First-principles data

α-Al2O3(0001) (hydroxylated, bridging OH: 15.3 nm⁻²), band of the Si-H stretch of SiH2 bonded to Cl and O (2 modes per cell) at the reacting site after the step O-H* + SiH2Cl2 → O-SiH2Cl* + HCl, A_cell = 1.4 nm² | r2SCAN+rVV10 (remark: the product may have lower forms) | mean length of the stretching bonds 1.477 Å | Cartesian force constant between the bond's two atoms (along the bond) 16.8 eV/Å²
amorphous SiOₓ with x = 1.5 (modelled as Si44O66), reaction Si-Si + HF → Si-F + H-Si of one molecule with one Si-Si bond, lowest found in a search over such bonds | r2SCAN+rVV10 (remark: barely checked against measurements; the glass is a bond-switching model; probably about 0.2 eV too low, to judge by coupled cluster on molecules) | transition-state energy (relative to the free gas and the empty glass) 0.54 eV
H-covered Si(001)-2×1, reaction Ge2H6(g) + H* → GeH3* + GeH4(g) (exchange with a surface group; the molecule's Ge atom gives one of its own H atoms to the leaving group, and takes the surface's) at a surface Ge atom next to Ge, 2.36 nm² cell | RPBE//r2SCAN+rVV10 (remark: not checked against measurements) | activation barrier (from the adsorbed state) 1.20 eV | transition-state energy (relative to the separated reactants) 1.58 eV | reverse barrier (from the adsorbed products) 1.48 eV | overall barrier (largest rise from any state to a later one, desorption included) 1.65 eV
gaseous RuBr2(CO)4, name: dibromotetracarbonylruthenium | r2SCAN-D4//ωB97X-D3(BJ) (remark: not checked against measurements) | vertical ionization energy 8.91 eV | adiabatic ionization energy 8.64 eV | vertical electron affinity 1.17 eV | adiabatic electron affinity (the anion is in loosely held pieces) 1.80 eV | anion vertical detachment energy (the anion is in loosely held pieces) 3.18 eV
MeSH adsorbed on bare Rh(111), coverage 1.01 per nm², reacted: split into CH3S (on Rh) and H (on Rh), 1 S-H bond opened | RPBE (remark: the same calculation in r2SCAN+rVV10 missed its lab check; other products may be lower) | reactive adsorption energy from the gas (negative if exothermic) -1.68 eV
GaN in P63mc, P on N's site at the threading screw (c-type) dislocation, Burgers vector [0001], line along [0001], lowest core structure found, one defect per 10.4 Å of line | DFT-r2SCAN | distance from P to its nearest atom (at the core, charge +2) 1.63 Å | Löwdin charge of P (at the core, charge +2) 1.06 e | distance of its best site from the core's centre (charge +2) 0.9 Å | excess Voronoi volume of its best site in the clean core (charge +2) -11.1 %
4H-silicon carbide, O(i)–P(Si) complex, 4H polytype, charge 0, spin 1/2, on the hexagonal site of Si, about Cs symmetry, nucleus: C with 4 Si at 1.88 to 1.90 Å, 3.52 Å from the atom with the most spin, mean of 2 alike | PBEsol on HSE06 geometries (remark: this charge is never the stable one) | isotropic ¹³C hyperfine coupling a 25.0 MHz | axial ¹³C hyperfine coupling b (A∥ = a + 2b) 0.24 MHz | net spin on the atom (in its Voronoi cell) 0.006 electrons
zinc-blende gallium arsenide, Sb(As) defect, neutral point defects, number density 1·10²⁰ cm⁻³ | PBEsol (partly with r2SCAN force constants) + T-matrix and Boltzmann transport (remark: the same calculation in r2SCAN missed its lab check) | lattice thermal conductivity at 300 K (with only the defect's mass change) 31.7 W/(m K) | lattice thermal conductivity at 300 K (with only the defect's force-constant change) 33.8 W/(m K)
orthorhombic disilicon dinitride oxide (Si2N2O) in Cmc21, F(O) defect, charge -1, C1 symmetry, atom: the defect's F, with 1 Si as neighbours | HSE06 at r2SCAN's lattice | single-atom (Einstein) wavenumber (stiffest axis, with all other atoms held) 465 cm-1
Si (Fd-3m) with In on 1.85% of the Si sites (9.2×10²⁰ cm⁻³), periodic array of neutral dopants, at the undoped r2SCAN lattice | DFT-r2SCAN | mean linear lattice strain if the cell were freed 0.365 % | linear lattice strain per dopant density 3.98 Å³
hexagonal lanthanum oxide in P-3m1, V(O) defect, charge -2, spin 1, on the O site with 4 La at a mean 2.39 Å, about C3v symmetry | r2SCAN on HSE06 geometries | net spin on all the La atoms 1.24 electrons | net spin on all the O atoms 0.76 electrons
H on Se's site in free-standing monolayer 1T-ZrSe2 | DFT-HSE06 (remark: a carrier spreads over the cell; such sites, shapes and spins missed their lab check) | net spin moment (charge 0) 1 μB | distance from the H atom to its nearest neighbour, Zr (charge 0) 2.31 Å | Bader charge of the H atom (charge 0) -0.66 e
isolated system of one neutral krypton atom and one neutral cesium atom, zero of energy at infinitely separated atoms, lowest electronic state obtained | scalar-relativistic CCSD(T) (remark: not checked against measurements) | interaction energy (1.5 Å apart) 51.59 eV | interaction energy (1.6 Å apart) 38.23 eV | interaction energy (1.8 Å apart) 21.25 eV | interaction energy (2 Å apart) 11.83 eV | interaction energy (2.2 Å apart) 6.525 eV | interaction energy (2.4 Å apart) 3.543 eV
gas-phase dissociative ionization e⁻ + iPr-fmd → CH3CHNCHNCH(CH3)2⁺ + CH3 + 2 e⁻, parent molecule: the neutral radical of the N,N'-diisopropylformamidinato ligand | CCSD(T)//ωB97X-D3(BJ) (remark: not checked against measurements) | thermochemical threshold energy at 0 K 9.63 eV
α-cristobalite SiO2(101) with 4.9 single silanols per nm², etch step (*O)3SiH + HF(g) → (*O)3SiF + H2(g) (HF replacing H), 1.63 nm² cell | HSE06-D3(BJ)//r2SCAN+rVV10 | calculated gap of the thin slab with its surface states (before the step) 7.72 eV | highest occupied level of the slab (before the step, relative to vacuum) -9.00 eV | lowest unoccupied level of the slab (before the step, relative to vacuum) -1.27 eV | calculated gap of the thin slab with its surface states (at the transition state) 7.81 eV | calculated gap of the thin slab with its surface states (after the step, with any gaseous product gone) 7.62 eV | highest occupied level of the slab (after the step, with any gaseous product gone, relative to vacuum) -9.04 eV
Si(100)-(2×1), with one Cl on each dimer atom, reaction Cl* + BuSH → SBu* + HCl (BuSH = butanethiol), 1.18 nm² cell, gas at 10 Pa | transition-state theory on rev-vdW-DF2//r2SCAN+rVV10 (remark: this method missed its lab check on sticking probabilities; the saddle covers only part of the step) | log10 of the net rate per site in s⁻¹, ignoring competing reactions (150 °C) -6.1 | log10 of the net rate per site in s⁻¹, ignoring competing reactions (250 °C) -5.2 | log10 of the net rate per site in s⁻¹, ignoring competing reactions (350 °C) -4.6 | log10 of the net rate per site in s⁻¹, ignoring competing reactions (450 °C) -4.1
amorphous In-Zn-O with In:Zn = 1:2, In atom (bonded to 6 O; 3.80 Å from the defect) at an O vacancy (charge 0; the missing O was bonded to 4 In; nearest metals In at 1.7 Å, In at 1.8 Å, In at 2.5 Å, Zn at 2.9 Å and In at 2.9 Å) | DFT-r2SCAN (remark: such values missed their lab check, which had only other elements; a learned potential made the glass; includes a lasting rearrangement of the glass) | quadrupole coupling C_Q of ¹¹⁵In 274 MHz | field-gradient asymmetry η 0.59
gas-phase reaction W((CH3)3CN)2(N(CH3)2)2 → W((CH3)3CN)(N(CH3)2)2 + (CH3)3CN | optB88-vdW//PBE0-D3(BJ) (remark: not checked against measurements; a species has a lower, rearranged form) | reaction enthalpy at 298 K 524.0 kJ/mol
isolated system of one neutral yttrium atom and one neutral tungsten atom, most stable electronic state found, plus sign indicates excess positive charge on the W side | scalar-relativistic r2SCAN | dipole moment (1.4 Å apart) -0.61 D | dipole moment (1.5 Å apart) -1.01 D | dipole moment (1.6 Å apart) -1.50 D | dipole moment (1.8 Å apart) -4.32 D | dipole moment (2 Å apart) -4.19 D | dipole moment (2.2 Å apart) -3.46 D
reaction Si(CH3)(N(CH3)2)* → SiN(CH3)2* + CH3* on Mo(110) | rev-vdW-DF2 | C-Si distance in the transition state (breaking bond) 2.23 Å | magnitude of the transition state's imaginary frequency (rigid slab) 184 cm-1 | net Bader charge on the adsorbate in the transition state -0.43 e | zero-point correction to the forward barrier -0.08 eV
SiHI3 adsorbed on the Cu (111) facet | rev-vdW-DF2 (remark: this method missed its lab check on binding energies; some starts fell apart, so it may be short-lived) | harmonic free energy of adsorption at 10 Pa (200 °C) 0.41 eV | harmonic free energy of adsorption at 10 Pa (300 °C) 0.67 eV | harmonic free energy of adsorption at 10 Pa (400 °C) 0.92 eV
reaction cyclo[CH2CH2CH2CHCHCH]* → chd* + H* on Si-terminated C49-TiSi2(021) (axes a < c < b), chd: 1,3-cyclohexadiene | rev-vdW-DF2 (remark: not checked against measurements; the surface itself rearranges) | reaction energy (each species adsorbed separately) 0.17 eV
gas-phase dissociation Mo(MeCp)(CO)⁺ → Mo(CO) + MeCp⁺ | ωB97M-V//ωB97X-D3(BJ) (remark: not checked against measurements; a ground state's spin is unsure) | dissociation energy at 0 K 5.88 eV
decomposition of adsorbed CCHCHCHC to adsorbed CHCHCHC and adsorbed atomic carbon on the Ru(10-11) surface | RPBE//rev-vdW-DF2 | activation barrier from the adsorbed reactant 1.30 eV
Y2O3(111) (bixbyite, Ia-3, fluorinated surface, 3.1 F/nm²), top Y atom (originally bonded to 3 O and 3 F) carrying 3 Cl (the surface has 3 F fewer), A = 1.94 nm² per surface cell | r2SCAN+rVV10 (remark: a state may be metastable) | Bader charge of the Y atom 2.15 e | total Bader charge of the ligands -2.35 e | outward displacement of the Y atom 0.01 Å | length of the Y atom's shortest bond to the surface 2.16 Å | number of the Y atom's remaining bonds to the surface 3
indiffusion of atomic fluorine at the aluminum/cobalt-terminated CoAl(110) surface, F coverage 1.5 atoms/nm², from the most stable surface site to the most stable subsurface site up to 2.15 Å deep | rev-vdW-DF2 + harmonic transition-state theory (remark: not checked against measurements) | log10 of the rate constant in s⁻¹ (200 °C) -29.9 | log10 of the rate constant in s⁻¹ (300 °C) -22.6 | log10 of the rate constant in s⁻¹ (400 °C) -17.4
isolated system of one neutral silicon atom and one neutral potassium atom, lowest unrestricted SCF solution located | scalar-relativistic r2SCAN | expectation value of S² (0.15 Å apart) 3.75 | expectation value of S² (0.2 Å apart) 0.75 | expectation value of S² (0.25 Å apart) 0.75 | expectation value of S² (0.3 Å apart) 0.75 | expectation value of S² (0.35 Å apart) 0.75 | expectation value of S² (0.4 Å apart) 0.75
first intermediate in the aqueous cleavage of the Si-N bond of Si(NH2)3-NH2 (a cluster model of silicon nitride) by HF2⁻ with NH4⁺, 3 further explicit waters, etchant at 1 mol/L, its parts already together, associative path; at this point: adduct | B3LYP-D4/C-PCM | Si-N distance (bond to the leaving group) 1.755 Å | Si-F distance (new bond) 1.720 Å | angle between the new bond and the bond to the leaving group 92 degrees
isolated system of one neutral neon atom and one neutral niobium atom, lowest-energy electronic solution found, head-on encounter, energy as E_CM | scalar-relativistic Hartree-Fock (remark: not checked against measurements) | distance of closest approach (at 1000 eV) 0.4713 Å | distance of closest approach (at 3000 eV) 0.3074 Å
bare W(110) slab, Mo(CO)6 adsorbed on a full inhibitor layer of octylphosphonic acid (bound by OctPO3H2 → PC8H18O3* + ½ H2; 5.4 per nm²), slab cell with a surface area of 1.48 nm² | transition-state theory on r2SCAN+rVV10 (remark: not checked against measurements; with estimated vibrations) | Arrhenius activation energy of molecular desorption (250 °C) 0.40 eV | log10 of the prefactor of molecular desorption in s⁻¹ (250 °C) 16.4 | log10 of the rate constant of molecular desorption in s⁻¹ (150 °C) 11.6 | log10 of the rate constant of molecular desorption in s⁻¹ (250 °C) 12.6
gaseous TaF5(C2H4), name: (ethylene)pentafluorotantalum | B2GP-PLYP-D3(BJ)//ωB97X-D3(BJ) (remark: not checked against measurements; DFT may falsely share the charge between the ion's pieces) | adiabatic ionization energy (the cation is in loosely held pieces) 10.21 eV
tetragonal HgPd5As in P4/mmm, cell and coordinates from the r²SCAN meta-GGA | DFT-r2SCAN | mean Fermi velocity 7.12 ×10⁵ m/s